Calculated properties

| Compound | Case | Functional | Remark | Result |
|---|---|---|---|---|
| gas-phase reaction IrCp(C2H4)2 → Ir(C2H4)2 + Cp | - | a collision-limit estimate on ωB97M-V//PBE0-D3(BJ) | not checked against measurements | maximum possible log10 k∞ at 200 °C, k∞ in s⁻¹ -18.5; maximum possible log10 k∞ at 300 °C, k∞ in s⁻¹ -11.8; maximum possible log10 k∞ at 400 °C, k∞ in s⁻¹ -7.0 |
| gas-phase reaction Ti(NH2)(NMe2)3 → Ti(NH2)(NMe2)2 + NMe2 | - | a collision-limit estimate on ωB97M-V//PBE0-D3(BJ) | not checked against measurements; unsure, as CCSD(T) disagrees | maximum possible log10 k∞ at 200 °C, k∞ in s⁻¹ -14.3; maximum possible log10 k∞ at 300 °C, k∞ in s⁻¹ -8.4; maximum possible log10 k∞ at 400 °C, k∞ in s⁻¹ -4.2 |
| the gas-phase reaction ZnMe(dmae) → ZnMe + dmae | dmae: 2-dimethylaminoethoxo | a collision-limit estimate on CCSD(T)//PBE0-D3(BJ) | not checked against measurements | maximum possible log10 k∞ at 200 °C, k∞ in s⁻¹ -29.8; maximum possible log10 k∞ at 300 °C, k∞ in s⁻¹ -21.2; maximum possible log10 k∞ at 400 °C, k∞ in s⁻¹ -15.2 |
| gas-phase reaction CuCl(CO) → CuCl + CO | - | a collision-limit estimate on PBE0-D3(BJ) | not checked against measurements | maximum possible log10 k∞ at 200 °C, k∞ in s⁻¹ -1.8; maximum possible log10 k∞ at 300 °C, k∞ in s⁻¹ 1.5; maximum possible log10 k∞ at 400 °C, k∞ in s⁻¹ 3.9 |
| gas-phase reaction InH2(SiH3) → InH2 + SiH3 | - | a collision-limit estimate on CCSD(T)//PBE0-D3(BJ) | not checked against measurements | maximum possible log10 k∞ at 200 °C, k∞ in s⁻¹ -12.4; maximum possible log10 k∞ at 300 °C, k∞ in s⁻¹ -7.4; maximum possible log10 k∞ at 400 °C, k∞ in s⁻¹ -4.0 |
| gas-phase reaction SbH2(OH) → SbH2 + OH | - | a collision-limit estimate on PBE0-D3(BJ) | not checked against measurements | maximum possible log10 k∞ at 200 °C, k∞ in s⁻¹ -16.6; maximum possible log10 k∞ at 300 °C, k∞ in s⁻¹ -10.7; maximum possible log10 k∞ at 400 °C, k∞ in s⁻¹ -6.5 |
| gas-phase reaction AlMe2(tBu) → AlMe2 + tBu | - | a collision-limit estimate on ωB97M(2)//PBE0-D3(BJ) | not checked against measurements | maximum possible log10 k∞ at 200 °C, k∞ in s⁻¹ -13.7; maximum possible log10 k∞ at 300 °C, k∞ in s⁻¹ -8.0; maximum possible log10 k∞ at 400 °C, k∞ in s⁻¹ -4.0 |
| gas-phase reaction PHMe2 → PMe2 + H | - | a collision-limit estimate on ωB97M(2)//PBE0-D3(BJ) | not checked against measurements | maximum possible log10 k∞ at 200 °C, k∞ in s⁻¹ -20.5; maximum possible log10 k∞ at 300 °C, k∞ in s⁻¹ -14.0; maximum possible log10 k∞ at 400 °C, k∞ in s⁻¹ -9.4 |
| gas-phase reaction [Mg(acac)2]2 → 2 Mg(acac)2 | acac: acetylacetonato | a collision-limit estimate on PBE0-D3(BJ) | not checked against measurements | maximum possible log10 k∞ at 200 °C, k∞ in s⁻¹ 6.4; maximum possible log10 k∞ at 300 °C, k∞ in s⁻¹ 8.7; maximum possible log10 k∞ at 400 °C, k∞ in s⁻¹ 10.3 |
| gas-phase reaction GaCl3(CO) → GaCl3 + CO | - | a collision-limit estimate on PBE0-D3(BJ) | not checked against measurements; at the collision or kT/h limit | maximum possible log10 k∞ at 200 °C, k∞ in s⁻¹ 13.0 |
| gas-phase reaction [MgI2]2 → 2 MgI2 | - | a collision-limit estimate on PBE0-D3(BJ) | not checked against measurements | maximum possible log10 k∞ at 200 °C, k∞ in s⁻¹ 0.8; maximum possible log10 k∞ at 300 °C, k∞ in s⁻¹ 3.6; maximum possible log10 k∞ at 400 °C, k∞ in s⁻¹ 5.6 |
| gas-phase reaction TaF4I → TaF3I + F | - | a collision-limit estimate on CCSD(T)//PBE0-D3(BJ) | not checked against measurements | maximum possible log10 k∞ at 200 °C, k∞ in s⁻¹ -45.1; maximum possible log10 k∞ at 300 °C, k∞ in s⁻¹ -34.1; maximum possible log10 k∞ at 400 °C, k∞ in s⁻¹ -26.4 |
| gas-phase reaction Pd(PMe3)4 → Pd(PMe3)3 + PMe3 | - | a collision-limit estimate on r²SCAN-D4//PBE0-D3(BJ) | not checked against measurements; at the collision or kT/h limit | maximum possible log10 k∞ at 300 °C, k∞ in s⁻¹ 13.1 |
| gas-phase reaction ZrF4 → ZrF3 + F | - | a collision-limit estimate on PBE0-D3(BJ) | not checked against measurements | maximum possible log10 k∞ at 200 °C, k∞ in s⁻¹ -52.8; maximum possible log10 k∞ at 300 °C, k∞ in s⁻¹ -40.6; maximum possible log10 k∞ at 400 °C, k∞ in s⁻¹ -32.0 |
| gas-phase reaction Cu(hfac)(thf) → Cu(hfac) + THF | hfac: hexafluoroacetylacetonato, thf: tetrahydrofuran | a collision-limit estimate on ωB97M(2)//PBE0-D3(BJ) | not checked against measurements | maximum possible log10 k∞ at 200 °C, k∞ in s⁻¹ 5.3; maximum possible log10 k∞ at 300 °C, k∞ in s⁻¹ 7.5; maximum possible log10 k∞ at 400 °C, k∞ in s⁻¹ 9.1 |
| gas-phase reaction VCl3(NHtBu) → VCl3 + NHtBu | - | a collision-limit estimate on r²SCAN-D4//PBE0-D3(BJ) | not checked against measurements | maximum possible log10 k∞ at 200 °C, k∞ in s⁻¹ -13.5; maximum possible log10 k∞ at 300 °C, k∞ in s⁻¹ -7.7; maximum possible log10 k∞ at 400 °C, k∞ in s⁻¹ -3.6 |